With rSCAN, we obtain for half-Heusler TiPdGe a lowest optical phonon at the zone centre (negative if imaginary) of 204.5 cm⁻¹.

Calculations on zinc-blende aluminium arsenide (space group F-43m) (biaxially strained by +0.8% in the (111) plane) with PBE+D3 yield a hole mass (harmonic mean over directions) of 0.227 m_e, an energy relative to the unstrained cell of 1.412 meV/atom and a mean in-plane stress, positive in tension of 1.232 GPa.

With PET-OMAD-S (machine-learned potential), we obtain for CsCl-type ruthenium monoaluminide (biaxially strained by -3% in the (001) plane) an energy relative to the unstrained cell of 22.31 meV/atom and a mean in-plane stress, positive in tension of -9.500 GPa.

With r2SCAN meta-GGA, we obtain for Ag2CuIn (space group I-4m2) a density of states within about 0.2 eV of the Fermi level of 0.273 states/eV per atom, a shear modulus (Hill average) of 22.26 GPa, a Young's modulus (Hill average) of 62.26 GPa, an elastic constant C11 of 112.0 GPa, an elastic constant C12 of 94.59 GPa and an elastic constant C13 of 98.51 GPa.